DFT results

Formula; Symmetry; Method; Electron band mass [m_e]
CuZn(OH)3Cl; P21/m; r²SCAN+rVV10; 10.00
SnN2Se2; C2/m; r²SCAN+rVV10; 0.48
CsCrP2TeS6; C2; r²SCAN+rVV10; 5.30
KMgNpTe3; P21/m; r²SCAN+rVV10; 1.30
ordered Mg0.25Cd0.75O; P-43m; DFT (r2SCAN); 0.19
Rb2AuO2; I4/mmm; r²SCAN+rVV10; 13.00
Na3Mn2TaSe6; C2/m; DFT (r2SCAN); 0.90
KSb; P21/c; r²SCAN+rVV10; 0.51
Rb4SiSe4; P42/nmc; r²SCAN+rVV10; 0.35
Sr2ScAlTe5; Cmc21; r²SCAN+rVV10; 0.59
Bi2MoSbO8; Cmmm; r²SCAN+U; 0.94
CaGe(BO3)2; C2/c; DFT (r2SCAN); 0.70
KMnCrSe3; P21/m; DFT (r2SCAN); 6.90
ZnCoF6; P-31c; r²SCAN+U; 38.00
Y4O4Se3; Amm2; DFT (r2SCAN); 0.23
C8H10ClN3O; P-1; r²SCAN+rVV10; 6.00
AcPa2NpO8; I-4m2; DFT (r2SCAN); 2.80
Ba2CoNpO6; Fm-3m; r²SCAN+U; 9.60
NaCu2SbCl6; R-3; r²SCAN+rVV10; 0.88
K3CeU2Se6; C2/m; r²SCAN+rVV10; 0.48
C10H17N3O5; P-1; r²SCAN+rVV10; 9.60
Rb3WF6; P4/mnc; r²SCAN+U; 0.51
K2AgSrCl5; Cmc21; r²SCAN+rVV10; 0.47
Cr2O2ClF; Pmm2; r²SCAN+U+rVV10; 2.10
Ba3Cu2O4F2; I4/mmm; DFT (r2SCAN); 0.86
BaCa2ZnSe4; Cmcm; r²SCAN+rVV10; 0.41
TlUTe2Cl; P21/m; r²SCAN+rVV10; 5.80
SrAsSe2F; P4/nmm; r²SCAN+rVV10; 0.14
LaAc2P3; Immm; r²SCAN+rVV10; 0.18
Ba2ScO3F; P4/nmm; DFT (r2SCAN); 0.69
Na3Sc2AlSe6; C2/m; DFT (r2SCAN); 0.66
Li5GaS4; P21/m; DFT (r2SCAN); 0.54